Computed values

r2SCAN on HSE06 geometries run on monoclinic HfO2 [P21/c], Mg on Hf's site next to W on Hf's site, charge -2, spin 1, about C1 symmetry, nucleus: O with 2 Hf at 2.04 to 2.09 Å and 1 W at 2.06 Å, 2.06 Å from the atom with the most spin (remark: in a test radical the isotropic part was over 25% off the all-electron value) finished: a_iso(¹⁷O) = -2.37 MHz, ¹⁷O anisotropic HFCC A_aniso (A∥ = A_iso + 2A_aniso) = -2.66 MHz
hybrid DFT (HSE06) run on α-alumina, complex formed by gallium at the aluminum position and magnesium at the aluminum position, charge +2, spin 3/2, about C1 symmetry, nucleus: O with 3 Al at 1.90 to 1.99 Å, 2.69 Å from the atom with the most spin, the lower in isotropic coupling's size of 2 such finished: a_iso(¹⁷O) = -18.1 MHz, ¹⁷O anisotropic HFCC A_aniso (A∥ = A_iso + 2A_aniso) = -40.4 MHz, ¹⁷O quadrupole coupling constant = -12.6 MHz, EFG asymmetry parameter η = 0.14, atomic spin population (Voronoi partitioning) = 0.800 electrons, atomic s spin population ρs (PAW sphere) = 0.013 electrons